Crystal, Space group, Functional, Atomic volume [Å³ per atom]
monoclinic Sc2AlY3N6, No. 10, LDA, 12